Calculated properties

* triclinic CaMn2Cm2Ti2O12 (P1, triclinic): r²SCAN+U magnitude of the spin contribution to the manganese magnetic moment in the presence of SOC 2.53 Bohr magnetons, magnitude of the Cm spin magnetic moment with spin-orbit coupling 6.22 Bohr magnetons
* tetragonal YNi4Pt8 (I4/mmm, tetragonal): r²SCAN magnitude of the spin contribution to the nickel magnetic moment in the presence of SOC 0.90 Bohr magnetons, magnitude of the spin contribution to the platinum magnetic moment in the presence of SOC 0.26 Bohr magnetons, spin contribution to the total magnetic moment with SOC 5.32 μB per formula unit
* monoclinic Na2MnPa2Se6 (C2/m, monoclinic): r²SCAN+rVV10 magnitude of the spin contribution to the manganese magnetic moment in the presence of SOC 4.45 Bohr magnetons, magnitude of the spin contribution to the protactinium magnetic moment in the presence of SOC 0.87 Bohr magnetons
* monoclinic PtF5 (platinum(V) fluoride) (C2/c, monoclinic): r²SCAN+rVV10 magnitude of the spin contribution to the platinum magnetic moment in the presence of SOC 0.30 Bohr magnetons
* hexagonal CePt3Be2 (P6/mmm, hexagonal): r²SCAN magnitude of the spin contribution to the cerium magnetic moment in the presence of SOC 0.91 Bohr magnetons
* monoclinic K2PuCl6 (C2/m, monoclinic): r²SCAN+U magnitude of the spin contribution to the plutonium magnetic moment in the presence of SOC 3.68 Bohr magnetons, spin contribution to the total magnetic moment with SOC 3.86 μB per formula unit
* tetragonal Sr2CuWO6 (strontium copper tungstate) (I4/mmm, tetragonal): r²SCAN magnitude of the spin contribution to the copper magnetic moment in the presence of SOC 0.72 Bohr magnetons, spin contribution to the total magnetic moment with SOC 1.00 μB per formula unit
* TlAgMnCl5 (P-1): r²SCAN+U+rVV10 magnitude of the spin contribution to the silver magnetic moment in the presence of SOC 0.27 Bohr magnetons, magnitude of the spin contribution to the manganese magnetic moment in the presence of SOC 4.34 Bohr magnetons
* monoclinic MoCoPt6 (C2/m, monoclinic): r²SCAN magnitude of the spin contribution to the molybdenum magnetic moment in the presence of SOC 0.14 Bohr magnetons, magnitude of the spin contribution to the cobalt magnetic moment in the presence of SOC 2.25 Bohr magnetons, spin contribution to the total magnetic moment with SOC 2.34 μB per formula unit
* monoclinic Na3Ti2VTe6 (C2/m, monoclinic): r²SCAN+rVV10 magnitude of the spin contribution to the titanium magnetic moment in the presence of SOC 0.69 Bohr magnetons, magnitude of the spin contribution to the vanadium magnetic moment in the presence of SOC 2.45 Bohr magnetons, spin contribution to the total magnetic moment with SOC 4.03 μB per formula unit
* rhombohedral PaHCl (R-3m, rhombohedral): r²SCAN+rVV10 magnitude of the spin contribution to the protactinium magnetic moment in the presence of SOC 0.44 Bohr magnetons, spin contribution to the total magnetic moment with SOC 0.81 μB per formula unit
* triclinic CsHg2TiI8 (P-1, triclinic): r²SCAN+U+rVV10 magnitude of the spin contribution to the titanium magnetic moment in the presence of SOC 0.94 Bohr magnetons
* Rh3IrPt12 (P4/mmm): r²SCAN magnitude of the spin contribution to the rhodium magnetic moment in the presence of SOC 0.21 Bohr magnetons
* TiCrPt6 (P4/mmm): r²SCAN magnitude of the spin contribution to the chromium magnetic moment in the presence of SOC 3.32 Bohr magnetons, spin contribution to the total magnetic moment with SOC 3.20 μB per formula unit
* tetragonal HfZrCu2 (P4/mmm, tetragonal): r²SCAN magnitude of the spin contribution to the hafnium magnetic moment in the presence of SOC 0.22 Bohr magnetons, magnitude of the spin contribution to the zirconium magnetic moment in the presence of SOC 0.53 Bohr magnetons, spin contribution to the total magnetic moment with SOC 1.49 μB per formula unit
* monoclinic CuAu2F8 (P21/c, monoclinic): r²SCAN magnitude of the spin contribution to the copper magnetic moment in the presence of SOC 0.77 Bohr magnetons, spin contribution to the total magnetic moment with SOC 1.00 μB per formula unit
* tetragonal ZrRh2Au (P4/mmm, tetragonal): r²SCAN magnitude of the spin contribution to the rhodium magnetic moment in the presence of SOC 0.19 Bohr magnetons, spin contribution to the total magnetic moment with SOC 0.35 μB per formula unit
* tetragonal Cs2OsBrCl5 (I4mm, tetragonal): r²SCAN+rVV10 magnitude of the spin contribution to the osmium magnetic moment in the presence of SOC 1.12 Bohr magnetons
* tetragonal MnSbO (P4/nmm, tetragonal): r²SCAN+rVV10 magnitude of the spin contribution to the manganese magnetic moment in the presence of SOC 3.70 Bohr magnetons
* HfFeIn5 (P4/mmm): r²SCAN magnitude of the spin contribution to the iron magnetic moment in the presence of SOC 2.47 Bohr magnetons
* trigonal RbPuVCl6 (P-31c, trigonal): r²SCAN+U magnitude of the spin contribution to the plutonium magnetic moment in the presence of SOC 4.56 Bohr magnetons, magnitude of the spin contribution to the vanadium magnetic moment in the presence of SOC 2.51 Bohr magnetons
* triclinic AgPbMn2Cl8 (P-1, triclinic): r²SCAN+U+rVV10 magnitude of the spin contribution to the silver magnetic moment in the presence of SOC 0.21 Bohr magnetons, magnitude of the spin contribution to the manganese magnetic moment in the presence of SOC 4.35 Bohr magnetons, spin contribution to the total magnetic moment with SOC 9.00 μB per formula unit
* tetragonal RaZnAm2O5 (I4/mcm, tetragonal): r²SCAN magnitude of the spin contribution to the americium magnetic moment in the presence of SOC 5.19 Bohr magnetons, spin contribution to the total magnetic moment with SOC 11.66 μB per formula unit
* triclinic AgCu2IrCl8 (P-1, triclinic): r²SCAN+U magnitude of the spin contribution to the iridium magnetic moment in the presence of SOC 0.14 Bohr magnetons
* Mg2CoRhSb2 (Ibam): r²SCAN magnitude of the spin contribution to the cobalt magnetic moment in the presence of SOC 1.22 Bohr magnetons, spin contribution to the total magnetic moment with SOC 1.18 μB per formula unit
* rhombohedral Cs2EuTa6Cl18 (R-3, rhombohedral): r²SCAN+rVV10 magnitude of the spin contribution to the europium magnetic moment in the presence of SOC 6.77 Bohr magnetons, spin contribution to the total magnetic moment with SOC 6.93 μB per formula unit
* rhombohedral BiFe2InO6 (R3, rhombohedral): r²SCAN+U magnitude of the spin contribution to the iron magnetic moment in the presence of SOC 3.91 Bohr magnetons
* rhombohedral CsPb2PuO6 (R3, rhombohedral): r²SCAN magnitude of the spin contribution to the plutonium magnetic moment in the presence of SOC 1.10 Bohr magnetons
* triclinic Cu3ZnW4O16 (P1, triclinic): r²SCAN magnitude of the spin contribution to the copper magnetic moment in the presence of SOC 0.68 Bohr magnetons
* tetragonal CoSn4 (P4/mmm, tetragonal): r²SCAN magnitude of the spin contribution to the cobalt magnetic moment in the presence of SOC 0.91 Bohr magnetons
* trigonal Rb3AgHg2F9 (P-3m1, trigonal): r²SCAN magnitude of the spin contribution to the silver magnetic moment in the presence of SOC 0.46 Bohr magnetons
* monoclinic ordered Na1.5Li0.5PuTe3 (C2/m, monoclinic): r²SCAN+rVV10 magnitude of the spin contribution to the plutonium magnetic moment in the presence of SOC 4.30 Bohr magnetons